Simulation summary

Crystal, Case, Method, Remark, Lattice thermal conductivity at 300 K (1e21 defects/cm³) [W/(m K)]
4H-silicon carbide, "point defect Sc_C, 4H, Sc displaced from the h C lattice site like an interstitial adjacent to a vacancy, +3 charge state, 2 unpaired electrons, no free-carrier scattering, directional average", HSE06 (partly with r2SCAN force constants) + T-matrix and Boltzmann transport, "the same calculation in r2SCAN missed its lab check on dopants that give free carriers; the defect's scattering is probably a little low; leaves out scattering by the defect's spin or reorientation; rough, as it's largely extrapolated to long waves; from a small supercell, whose images affect the defect strongly", 56.8